Q: What does r2SCAN meta-GGA give for GaN:Li,Zr (12.5 and 25 cat%, respectively), layered hexagonal structure with the layers fixed flat (cell and ions relaxed to zero stress, single Ga30Zr12Li6N48 SQS cell) (remark: the same calculation in HSE06 missed its lab check)?
A: The calculated band gap E_g (counting any defect levels) is 1.8 eV.

Task: estimate the HSE06 on r2SCAN+rVV10 geometries result for Gd-substituted polar orthorhombic HfO2 with Gd on 12.5% of cation sites and 3.12% of the O sites vacant to compensate it ((111) film, ε_xx = ε_yy = +2%, single SQS cell (Hf28Gd4O62), lowest unconstrained switching pathway found, 32 f.u. switched) (remark: 4f levels left out).
Answer: calculated band gap E_g (at the transition state) 5.1 eV

Q: What does GGA-PBEsol give for polar orthorhombic (Pca21) HfO2 with Al on 12.5% of the cation sites and W on 6.25% of the cation sites (cell and ions relaxed to zero stress, single Hf26Al4W2O64 SQS cell) (remark: not checked against measurements)?
A: The calculated band gap E_g (counting any defect levels) is 2.4 eV.

Q: What does HSE06 on r2SCAN+rVV10 geometries give for antipolar orthorhombic (Pbca) ZrO2 with In on 6.25% of the cation sites and compensating vacancies on 1.56% of the O sites (clamped to the polar phase's (111) plane at -2% biaxial strain, in its own lowest orientation, one quasi-random Zr30In2O63 cell) (remark: not checked against measurements)?
A: The calculated band gap E_g (counting any defect levels) is 4.9 eV.

Q: What does HSE06 on r2SCAN+rVV10 geometries give for Zr-substituted perovskite PbTiO3 (1 Zr on Ti sites per 8 formula units) (fully optimized at 0 GPa, P4mm space group) (remark: not checked against measurements; functionals give different forms of the perovskite cell)?
A: The calculated band gap E_g is 3.0 eV.

Task: estimate the HSE06 on r2SCAN+rVV10 geometries result for monolayer CdCl2 on monolayer ZrSe2 in antiparallel AbC AcB stacking (stacking order: bottom → top, anions: uppercase, in-plane lattices: strained to match) (remark: not checked against measurements).
Answer: calculated band gap E_g 1.2 eV

Task: estimate the HSE06 on r2SCAN+rVV10 geometries result for La,Cl-codoped t-Hf0.5Zr0.5O2 (P42/nmc) with 6.25% La on the cation sublattice and 3.12% Cl on the anion sublattice (cell and ions relaxed to zero stress, single Hf15Zr15La2O62Cl2 SQS cell) (remark: not checked against measurements; the tetragonal cell is distorted, and is tetragonal only on average).
Answer: calculated band gap E_g (counting any defect levels) 5.3 eV

Task: estimate the DD-PBE0 on r2SCAN+rVV10 geometries result for anatase TiO2 with 1 In for Ti and 1 P for Ti in 16 formula units (lowest arrangement found, stress-free, space group Pm) (remark: not checked against measurements).
Answer: calculated band gap E_g 3.6 eV

Q: What does HSE06 on r2SCAN+rVV10 geometries give for antipolar orthorhombic (Pbca) HfO2 with Sc on 3.12% of the cation sites and H on 1.56% of the anion sites (stress-free, one quasi-random Hf31ScO63H cell) (remark: not checked against measurements)?
A: The calculated band gap E_g (counting any defect levels) is 5.9 eV.

Q: What does r2SCAN meta-GGA give for layered hexagonal (held flat) AlN with Zr on 6.25% of the cation sites and compensating vacancies on 2.08% of the cation sites (clamped to the wurtzite phase's (0001) plane at -1% biaxial strain, one quasi-random Al44Zr3N48 cell) (remark: the same calculation in HSE06 missed its lab check)?
A: The calculated band gap E_g (counting any defect levels) is 2.8 eV.

Q: What does HSE06 on r2SCAN+rVV10 geometries give for t-ZrO2 (P42/nmc) with 3.12% N on the anion sites and 1.56% compensating O vacancies (per O site) (sharing the in-plane lattice of the polar phase's (111) film at 0% biaxial strain, in the orientation where its own energy is lowest, Zr32O61N2 computational cell) (remark: not checked against measurements)?
A: The calculated band gap E_g (counting any defect levels) is 5.0 eV.

Task: estimate the HSE06 on r2SCAN+rVV10 geometries result for a 3R-like MoSi2N4 homobilayer with the stacking sequence AbBcBbA BcCaCcB (P_⊥ = 1 GPa, sites bottom → top, anions uppercase) (remark: not checked against measurements).
Answer: calculated band gap E_g 2.2 eV

Task: estimate the DFT-LDA result for a two-layer H-WTe2 slab with parallel orientation and AbA-BcB stacking order (site letters run upward through the stack, cations lowercase and anions uppercase) (remark: not checked against measurements).
Answer: calculated band gap E_g 1.1 eV

Task: estimate the HSE06 on r2SCAN+rVV10 geometries result for a single layer of NbOI2-type HfOBr2 (polar initial guess, then relaxed) (remark: not checked against measurements; it has no polar well; another form is lower than the polar one).
Answer: calculated band gap E_g 3.6 eV

Q: What does HSE06 on r2SCAN+rVV10 geometries give for wurtzite-structure GaN with 4.17% of its cation sites occupied by Dy (zero external stress, single Ga46Dy2N48 SQS cell, lowest-lying free (unconstrained) switching path found, 48-f.u. cell) (remark: 4f levels left out)?
A: The calculated band gap E_g (at the transition state) is 3.0 eV.

Task: estimate the GGA-PBEsol result for rock-salt AlN co-doped with 25 at.% Mg and 25 at.% Ge (cation basis) (cell and ions relaxed to zero stress, single Al24Mg12Ge12N48 SQS cell) (remark: the same calculation in HSE06 missed its lab check).
Answer: calculated band gap E_g (counting any defect levels) 2.2 eV